Simulation summary

Within RPBE ΔSCF on r²SCAN+rVV10 geometries, a Cl atom (bonded to Si) of intact adsorbed SiHCl3 on bare Al(111) (coverage 0.91 per nm²) (remark: its lab check passed, but had no case like this; partly dissociated, with a bond stretched by over 18%; at best metastable, as a reacted form is lower; a charge-transfer final state, so the main line may lie higher) is found to have an E_B(Cl 2p3/2) (E_F = 0, calibrated to one experimental line) of 199.19 eV.
An added Cl atom (bonded to 5 Ti at 2.31 to 2.40 Å; 0.8 Å into the electrode from the electrode's outer plane) at Cl on C's site (0.8 Å into the electrode from the electrode's outer plane) in a stack of Ti3AlC(001)/m-HfO2(001)/Ti3AlC(001) stack was studied in r²SCAN ΔSCF (remark: atoms' shifts narrowly missed their lab check; one small model of the interface; includes a wider rearrangement of the stack; the stack's own moments are left out), where its Cl 2p3/2 core-electron binding energy (CEBE) from the Fermi level, with one-line calibration to experiment equals 200.74 eV.
A Cl atom (bonded to Si; accepting an H bond from O) of intact adsorbed SiMeCl3 on HfO2 (amorphous, 6.7 surface OH per nm²) (coverage 0.84 per nm²) was studied in HSE06 ΔSCF on r²SCAN+rVV10 geometries (remark: its lab check passed, but had no case like this; one small patch, and a learned potential made the glass; at best metastable, as a reacted form is lower; a bond of the surface opens), where its Cl 2p3/2 core-level binding energy (CLBE, from the surface's pre-adsorption vacuum level, aligned to one measured peak) equals 204.35 eV.
Within r²SCAN ΔSCF on r²SCAN+rVV10 geometries, a Cl atom (in Cl3Ti; bonded to Ti) of the adsorbed product of the step TiCl3* → TiCl2* + Cl* (earlier: TiCl4 dissociates at its bond to Cl) on pristine monoclinic ZrO2(-111) (coverage 0.75 per nm²) (remark: its lab check passed, but had no case like this; the product may have lower forms) is found to have a Cl 2p3/2 core-level binding energy (CLBE, from the surface's pre-adsorption vacuum level, aligned to one measured peak) of 203.78 eV.
A Cl atom (bonded to 3 Ta of the surface; one of 4 alike) of reacted MoCl5 (split into Mo (on Ta) and 5 × Cl (on Ta)) on pristine Ta(110) (coverage 0.81 per nm²) was studied in RPBE ΔSCF on r²SCAN+rVV10 geometries (remark: its lab check passed, but had no case like this; other products may be lower), where its E_B(Cl 2p3/2) (E_F = 0, calibrated to one experimental line) equals 199.61 eV.
Within PBEsol ΔSCF on r²SCAN+rVV10 geometries, a Cl atom (in AlCl2; bonded to Al; accepting an H bond from O; one of 2 alike) of the adsorbed product of the step O-H* + AlCl3 → O-AlCl2* + HCl on hexagonal La2O3(0001) hydroxylated to 10.0 OH groups/nm² (coverage 0.83 per nm²) (remark: its lab check passed, but had no case like this; one of several forms of this termination; the surface is metastable, as it has a lower form; the product may have lower forms; a little less sure, as it converged slowly) is found to have a Cl 2p3/2 core-level binding energy (CLBE, from the surface's pre-adsorption vacuum level, aligned to one measured peak) of 203.01 eV.
A Cl atom (bonded to Ga of the surface; accepting an H bond from N) of reacted SiMe3Cl (split into C3H9FSi (with F from the slab, with no bond to the surface) and Cl (on Ga)) on GaN(10-10), with one F on each top Ga and one H on each top N (coverage 1.01 per nm²) was studied in PBEsol ΔSCF on r²SCAN+rVV10 geometries (remark: its lab check passed, but had no case like this; other products may be lower), where its Cl 2p3/2 core-level binding energy (CLBE, from the surface's pre-adsorption vacuum level, aligned to one measured peak) equals 204.97 eV.
A Cl atom (bonded to P; one of 2 alike) of intact adsorbed PCl3 on pristine Rh(111) (coverage 1.01 per nm²) was studied in r²SCAN ΔSCF on r²SCAN+rVV10 geometries (remark: its lab check passed, but had no case like this; at best metastable, as a reacted form is lower), where its E_B(Cl 2p3/2) (E_F = 0, calibrated to one experimental line) equals 199.21 eV.
A Cl atom (in BCl2; bonded to B, and to Ti of the surface; one of 2 alike) of the adsorbed product of the step BCl3 → BCl2* + Cl* on TiN(100) (clean surface) (coverage 0.86 per nm²) was studied in r²SCAN ΔSCF on r²SCAN+rVV10 geometries (remark: its lab check passed, but had no case like this; the product may have lower forms), where its E_B(Cl 2p3/2) (E_F = 0, calibrated to one experimental line) equals 199.73 eV.
Within HSE06 ΔSCF on r²SCAN+rVV10 geometries, a Cl atom (bonded to Mo; accepting 2 H bonds from N; one of 2 alike) of intact adsorbed MoO2Cl2 on AlN(10-10), with one F on each top Al and one H on each top N (coverage 1.08 per nm²) (remark: its lab check passed, but had no case like this) is found to have a Cl 2p3/2 core-level binding energy (CLBE, from the surface's pre-adsorption vacuum level, aligned to one measured peak) of 204.78 eV.
A Cl atom (bonded to 3 W of the surface) of reacted SiH3Cl (split into SiH3 (on W) and Cl (on W)) on pristine W(110) (coverage 0.88 per nm²) was studied in RPBE ΔSCF on r²SCAN+rVV10 geometries (remark: its lab check passed, but had no case like this; other products may be lower), where its E_B(Cl 2p3/2) (E_F = 0, calibrated to one experimental line) equals 199.66 eV.
A Cl atom (bonded to 3 Ru of the surface; one of 2 alike) of reacted WCl6 (split into Cl4W (on O and Ru) and 2 × Cl (on Ru)) on Ru(0001)-p(2×2)-O (θ = 1/4, hcp sites) (coverage 0.99 per nm²) was studied in RPBE ΔSCF on r²SCAN+rVV10 geometries (remark: its lab check passed, but had no case like this; other products may be lower), where its E_B(Cl 2p3/2) (E_F = 0, calibrated to one experimental line) equals 198.45 eV.
An added Cl atom (bonded to 1 Si at 2.00 Å; 4.9 Å into the amorphous SiO2 from the interface) at a Si dangling bond (backed by three O) with added Cl (charge 0; 4.6 Å into the amorphous SiO2 from the interface) in a stack of SiO2 on Si0.75Ge0.25(110) strained to Si was studied in HSE06 ΔSCF (remark: atoms' shifts narrowly missed their lab check; one small model of the interface), where its Cl 2p3/2 core-level energy below the Si0.75Ge0.25 valence band maximum, with one-point calibration to experiment equals 199.42 eV.
A Cl atom (bonded to In of the surface) of the adsorbed product of the step MoO2Cl2 → MoO2Cl* + Cl* on InAs(110) (clean surface) (coverage 0.64 per nm²) was studied in HSE06 ΔSCF on r²SCAN+rVV10 geometries (remark: its lab check passed, but had no case like this; the product may have lower forms), where its Cl 2p3/2 core-level binding energy (CLBE, from the surface's pre-adsorption vacuum level, aligned to one measured peak) equals 202.41 eV.
A Cl atom (in Cl4Mo; bonded to Mo; Cl-Mo 2.25 Å) of the adsorbed product of the step MoCl5 → MoCl4* + Cl* on bare Au(111) (coverage 0.86 per nm²) was studied in PBEsol ΔSCF on r²SCAN+rVV10 geometries (remark: its lab check passed, but had no case like this; the real surface's full reconstruction is left out; the product may have lower forms), where its E_B(Cl 2p3/2) (E_F = 0, calibrated to one experimental line) equals 197.84 eV.